r2SCAN predicts that Ba2PdGe2 (space group No. 12) has a lightness in the CIE L*a*b* color space of 69, a redness (a*) of 5, a CIE 1976 b* coordinate of 3 and a C* of 6.

HSE06 gives Fe3Ge2O8 (space group No. 14) a magnitude of the largest Fe magnetic moment within atomic spheres of 4.03 μ_B and a magnitude of the largest O magnetic moment within atomic spheres of 0.11 μ_B.

r2SCAN+rVV10 predicts that CsCuPaSe3 (space group No. 63) has a DOS-weighted average of E − E_VBM over occupied Pa 5f states of -1.02 eV, a Se 4p orbital occupancy per atom of 4.6 and a DOS-weighted average of E − E_VBM over occupied Se 4p states of -3.48 eV.

r2SCAN+rVV10 gives Ba4IrAuI2 (space group No. 10) a bulk resistivity times mean free path along the axis where the product is largest of 59.1 ×10⁻¹⁶ Ω m².